formula & space group & theory & max. polar LO freq. [cm-1] \\
\hline
CdCu$_{2}$GeSe$_{3}$S & Cm, #8 & DFT-r2SCAN & 349 \\
PuCs$_{2}$Cl$_{6}$ & P$\bar{3}$m1, #164 & r²SCAN+rVV10 and HSE06 & 294 \\
ScCuS$_{2}$ & P3m1, #156 & DFT-r2SCAN & 395 \\
α-UO$_{4}$H$_{2}$ & - & r²SCAN and r²SCAN+rVV10 & 3561 \\
CsH3P2O6 & P-1 & DFT-r2SCAN & 2920 \\
CuYTe$_{2}$ & P3m1, #156 & r²SCAN and r²SCAN+rVV10 & 205 \\
GeO & Imm2, #44 & r²SCAN and r²SCAN+rVV10 & 697 \\
MgGa2O4 & P4122 & DFT-r2SCAN & 748 \\